Calculated properties

Crystal	Space group	System	Method	Result	lab value
geikielite (MgTiO3)	R-3	-	DFT (r2SCAN)	a-axis length 5.054 Å; unit cell dimension c 13.87 Å; density 3.903 g/cc; mean NN distance 1.906 Å; avg. distance from Ti to its 6 NNs 1.985 Å	a = 5.052, c = 13.893 Å (ilmenite, 298 K), density = 3.85 g/cm³ (hexagonal, 298 K)
WZ aluminum arsenide	-	S_As, 1 in every 18 substituted	DFT-PBE	a-axis length 4.060 Å; unit cell dimension c 6.594 Å; mean distance between the dopant and its 4 nearest neighbours 2.478 Å; relative change in volume per atom -0.220 %	-